Calculated properties

Task: estimate the r2SCAN with spin-orbit coupling, by independent particles and with the shift to HSE06's gap, at long wavelengths result for Sr3SnTe4 in I4/mmm (gap: HSE06, wavelength: 589, thickness: 500).
Answer: static refractive index (independent-particle approximation with spin-orbit coupling) 3.06 and static-limit birefringence Δn(0) at the independent-particle level (SOC included) 0.478

Task: estimate the r2SCAN with spin-orbit coupling, by independent particles and with the shift to HSE06's gap, at long wavelengths result for CsYCdSe3 in Cmcm (gap: HSE06, wavelength: 589, thickness: 500).
Answer: static refractive index (independent-particle approximation with spin-orbit coupling) 2.28 and static-limit birefringence Δn(0) at the independent-particle level (SOC included) 0.127

Task: estimate the PBE with spin-orbit coupling, by independent particles and with the shift to HSE06's gap, at long wavelengths result for In3PS2 in P3m1 (gap: HSE06, wavelength: 589, thickness: 500).
Answer: static refractive index (independent-particle approximation with spin-orbit coupling) 2.86 and static-limit birefringence Δn(0) at the independent-particle level (SOC included) 0.361

Q: What does r2SCAN with spin-orbit coupling, by independent particles and with the shift to HSE06's gap, at long wavelengths give for NaSbSe2 in C2/c (gap: HSE06, wavelength: 589, thickness: 500)?
A: The static refractive index (independent-particle approximation with spin-orbit coupling) is 3.23 and the static-limit birefringence Δn(0) at the independent-particle level (SOC included) is 0.428.

Task: estimate the r2SCAN with spin-orbit coupling, by independent particles and with the shift to HSE06's gap, at long wavelengths result for KNaSb2S4 in C2 (gap: HSE06, wavelength: 589, thickness: 500).
Answer: static refractive index (independent-particle approximation with spin-orbit coupling) 2.55 and static-limit birefringence Δn(0) at the independent-particle level (SOC included) 0.527

Task: estimate the r2SCAN with spin-orbit coupling, by independent particles and with the shift to HSE06's gap, at long wavelengths result for ordered Cs0.5Rb0.5Br3 in I422 (gap: HSE06, wavelength: 589, thickness: 500).
Answer: static refractive index (independent-particle approximation with spin-orbit coupling) 2.10 and static-limit birefringence Δn(0) at the independent-particle level (SOC included) 0.741

Q: What does PBE with spin-orbit coupling, by independent particles and with the shift to HSE06's gap, at long wavelengths give for TlAcTe2 in R-3m (gap: HSE06, wavelength: 589, thickness: 500)?
A: The static refractive index (independent-particle approximation with spin-orbit coupling) is 2.97 and the static-limit birefringence Δn(0) at the independent-particle level (SOC included) is 0.037.